According to r2SCAN, RuTa3 in P2_1/m, No. 11 has a ρ_calc of 15.83 g/cc, an average nearest-neighbor distance ⟨dNN⟩ of 2.715 Å, an a-axis length of 6.473 Å, a unit cell dimension b of 3.223 Å, a unit-cell parameter c of 6.475 Å and a β angle of the conventional unit cell of 90.49 deg.

According to PBEsol, In3Pt4Sn in I4/mmm, No. 139 has a ρ_calc of 14.61 g/cc, an average nearest-neighbor distance ⟨dNN⟩ of 2.836 Å, an a-axis length of 4.654 Å, a unit-cell parameter c of 13.05 Å and an average of the 8 shortest interatomic distances from the Sn site of 2.843 Å.

According to PBEsol, HNa in Fm-3m, No. 225 has a ρ_calc of 1.447 g/cc, an average nearest-neighbor distance ⟨dNN⟩ of 2.397 Å, an a-axis length of 4.794 Å and an average of the 6 shortest interatomic distances from the Na site of 2.397 Å. When HNa (Fm-3m) is measured, the density is 1.396 g/cm³ (rock-salt) and a = 4.89 Å (rock salt).

According to PBEsol, Na2MgH4 in I4/mmm has a ρ_calc of 1.436 g/cc, an average nearest-neighbor distance ⟨dNN⟩ of 2.017 Å, an a-axis length of 3.779 Å, a unit-cell parameter c of 12.04 Å and an average of the 9 shortest interatomic distances from the Na site of 2.597 Å.

According to r2SCAN, NiAgBi4 in P4/mmm has a ρ_calc of 10.39 g/cc, an average nearest-neighbor distance ⟨dNN⟩ of 2.914 Å, an a-axis length of 4.787 Å, a unit-cell parameter c of 6.992 Å and an average of the 9 shortest interatomic distances from the Bi site of 3.182 Å.

At the r2SCAN level, Al6CoNiPt2 in P3m1, No. 156 shows a ρ_calc of 7.539 g/cc, an average nearest-neighbor distance ⟨dNN⟩ of 2.434 Å, an a-axis length of 4.095 Å, a unit-cell parameter c of 10.16 Å and an average of the 11 shortest interatomic distances from the Co site of 2.550 Å.

At the r²SCAN+rVV10 level, S2Se2Ta2Te2W in P3m1, No. 156 shows a ρ_calc of 8.269 g/cc, an average nearest-neighbor distance ⟨dNN⟩ of 2.591 Å, an a-axis length of 3.404 Å, a unit-cell parameter c of 40.95 Å and an average of the 6 shortest interatomic distances from the Ta site of 2.671 Å.

According to r2SCAN, AlInPSb in P3m1, No. 156 has a ρ_calc of 4.448 g/cc, an average nearest-neighbor distance ⟨dNN⟩ of 2.496 Å, an a-axis length of 4.261 Å, a unit-cell parameter c of 6.992 Å and an average of the 4 shortest interatomic distances from the Al site of 2.574 Å.

At the r2SCAN level, C8Ge7Nb in P3m1, No. 156 shows a ρ_calc of 5.909 g/cc, an average nearest-neighbor distance ⟨dNN⟩ of 1.989 Å, an a-axis length of 3.243 Å, a unit-cell parameter c of 21.52 Å and an average of the 4 shortest interatomic distances from the Ge site of 1.985 Å.

According to PBEsol, HfO3Zn in R3c, No. 161 has a ρ_calc of 8.492 g/cc, an average nearest-neighbor distance ⟨dNN⟩ of 2.003 Å, an a-axis length of 5.264 Å, a unit-cell parameter c of 14.27 Å and an average of the 6 shortest interatomic distances from the Hf site of 2.078 Å.

According to PBEsol, γ′-AlCo3 (+3% biaxial strain in the (001) plane) has a ρ_calc of 7.727 g/cc, an average nearest-neighbor distance ⟨dNN⟩ of 2.460 Å, a shortest Co nearest-neighbour distance of 2.460 Å, a maximum distance from Co to its first-shell neighbors of 2.569 Å and a strain perpendicular to the (001) plane of -5.894 %.

At the r2SCAN level, SnTi3 in Pm-3m, No. 221 shows a ρ_calc of 6.064 g/cc, an average nearest-neighbor distance ⟨dNN⟩ of 2.939 Å, an a-axis length of 4.157 Å and an average of the 12 shortest interatomic distances from the Ti site of 2.939 Å. Experimentally, SnTi3 (P63/mmc) has a density of 6 g/cm³.

According to PBEsol, Cu2Fe3IrRh2 in Fmmm, No. 69 has a ρ_calc of 11.55 g/cc, an average nearest-neighbor distance ⟨dNN⟩ of 2.570 Å, an a-axis length of 6.981 Å, a unit cell dimension b of 7.547 Å, a unit-cell parameter c of 7.557 Å and an average of the 12 shortest interatomic distances from the Cu site of 2.604 Å.

At the PBEsol level, InNi4Sn3 in Cm, No. 8 shows a ρ_calc of 8.711 g/cc, an average nearest-neighbor distance ⟨dNN⟩ of 2.541 Å, an a-axis length of 7.862 Å, a unit cell dimension b of 10.04 Å, a unit-cell parameter c of 3.925 Å and a β angle of the conventional unit cell of 119.7 deg.

At the r2SCAN level, CoPtSi2Zr2 in C2/m, No. 12 shows a ρ_calc of 8.777 g/cc, an average nearest-neighbor distance ⟨dNN⟩ of 2.486 Å, an a-axis length of 9.670 Å, a unit cell dimension b of 3.694 Å, a unit-cell parameter c of 5.220 Å and a β angle of the conventional unit cell of 91.12 deg.

At the PBEsol level, BrI6Rb in R-3m, No. 166 shows a ρ_calc of 4.192 g/cc, an average nearest-neighbor distance ⟨dNN⟩ of 2.923 Å, an a-axis length of 11.74 Å, a unit-cell parameter c of 9.227 Å and an average of the 6 shortest interatomic distances from the Rb site of 3.576 Å.

According to PBEsol, MgS4Te2Zn5 in R3, No. 146 has a ρ_calc of 4.504 g/cc, an average nearest-neighbor distance ⟨dNN⟩ of 2.383 Å, an a-axis length of 6.910 Å, a unit-cell parameter c of 19.65 Å and an average of the 4 shortest interatomic distances from the Mg site of 2.510 Å.

At the PBEsol level, GdHO in R-3m, No. 166 shows a ρ_calc of 7.448 g/cc, an average nearest-neighbor distance ⟨dNN⟩ of 2.285 Å, an a-axis length of 3.795 Å, a unit-cell parameter c of 18.68 Å and an average of the 8 shortest interatomic distances from the Gd site of 2.335 Å.

According to r2SCAN, MgRh4Al3 in I4/mmm has a ρ_calc of 7.973 g/cc, an average nearest-neighbor distance ⟨dNN⟩ of 2.580 Å, an a-axis length of 5.997 Å and a unit-cell parameter c of 11.97 Å.

At the HSE06 level, ordered Rb0.5K0.5P3 in P4/nbm, No. 125 shows a ρ_calc of 1.918 g/cc, an average nearest-neighbor distance ⟨dNN⟩ of 2.359 Å, an a-axis length of 7.777 Å and a unit-cell parameter c of 8.887 Å.

According to r2SCAN, AlIn2Se4 in P-42c, No. 112 has a ρ_calc of 4.672 g/cc, an average nearest-neighbor distance ⟨dNN⟩ of 2.507 Å, an a-axis length of 5.661 Å and a unit-cell parameter c of 12.70 Å.

At the HSE06 level, NaLiSnTeO6 in R3 shows a ρ_calc of 4.892 g/cc, an average nearest-neighbor distance ⟨dNN⟩ of 1.983 Å, an a-axis length of 5.285 Å, a unit-cell parameter c of 15.67 Å and an average of the 6 shortest interatomic distances from the Sn site of 2.069 Å.

According to HSE06, GeNi2O4 in Fd-3m, No. 227 (+3% uniaxial strain along [110]) has a ρ_calc of 5.986 g/cc, an average nearest-neighbor distance ⟨dNN⟩ of 1.857 Å, a shortest Ge nearest-neighbour distance of 1.777 Å, a maximum distance from Ge to its first-shell neighbors of 1.784 Å and an average strain perpendicular to the loading direction of -0.886 %.

At the r2SCAN level, ordered HgSe0.5Te0.5 in C2, No. 5 shows a ρ_calc of 7.762 g/cc, an average nearest-neighbor distance ⟨dNN⟩ of 2.716 Å, an a-axis length of 9.043 Å, a unit cell dimension b of 25.43 Å, a unit-cell parameter c of 6.388 Å and a β angle of the conventional unit cell of 134.9 deg.

According to r2SCAN, BMoO4 in I-4, No. 82 has a ρ_calc of 3.346 g/cc, an average nearest-neighbor distance ⟨dNN⟩ of 1.530 Å, an a-axis length of 4.681 Å, a unit-cell parameter c of 7.736 Å and an average of the 4 shortest interatomic distances from the Mo site of 1.831 Å.

According to HSE06, zinc-blende BeTe (+2.4% uniaxial strain along [110]) has a ρ_calc of 5.014 g/cc, an average nearest-neighbor distance ⟨dNN⟩ of 2.438 Å, a shortest Be nearest-neighbour distance of 2.438 Å, a maximum distance from Be to its first-shell neighbors of 2.461 Å and an average strain perpendicular to the loading direction of -0.478 %. Measurements on unstrained BeTe (F-43m) find a density of 5.09 g/cm³.

According to rVV10, Ti2VReS8 in Imm2 has a ρ_calc of 4.361 g/cc, an average nearest-neighbor distance ⟨dNN⟩ of 2.413 Å, an a-axis length of 3.257 Å, a unit cell dimension b of 24.35 Å, a unit-cell parameter c of 5.659 Å and an average of the 6 shortest interatomic distances from the Ti site of 2.432 Å.

At the HSE06 level, As6BiCs3Se12 in P-3, No. 147 shows a ρ_calc of 4.330 g/cc, an average nearest-neighbor distance ⟨dNN⟩ of 2.595 Å, an a-axis length of 10.07 Å, a unit-cell parameter c of 8.759 Å and an average distance from the Cs site to the atoms in its nearest-neighbour shell of 3.998 Å.

At the PBEsol level, BiCsNa2 in Fm-3m, No. 225 shows a ρ_calc of 4.805 g/cc, an average nearest-neighbor distance ⟨dNN⟩ of 3.518 Å, an a-axis length of 8.124 Å and an average of the 8 shortest interatomic distances from the Bi site of 3.518 Å.

According to r2SCAN, Sn3V3C4Ge2 in Pmm2 has a ρ_calc of 5.701 g/cc, an average nearest-neighbor distance ⟨dNN⟩ of 2.185 Å, an a-axis length of 3.290 Å, a unit cell dimension b of 3.363 Å, a unit-cell parameter c of 18.48 Å and an average distance from the V site to the atoms in its nearest-neighbour shell of 1.954 Å.

According to HSE06, Cs4S3Se2Te in Cc, No. 9 (P1 order with 62% unlike pairs) has a ρ_calc of 3.855 g/cc, an average nearest-neighbor distance ⟨dNN⟩ of 2.797 Å, an a-axis length of 20.43 Å, a unit cell dimension b of 8.076 Å, a unit-cell parameter c of 11.43 Å and a β angle of the conventional unit cell of 123.4 deg.

At the HSE06 level, HfS2 in P4_2/nmc, No. 137 shows a ρ_calc of 6.614 g/cc, an average nearest-neighbor distance ⟨dNN⟩ of 2.526 Å, an a-axis length of 4.367 Å, a unit-cell parameter c of 6.387 Å and an average of the 2 shortest interatomic distances from the S site of 2.526 Å. In experiments on HfS2 (hexagonal, P-3m1), the density is 6 g/cm³.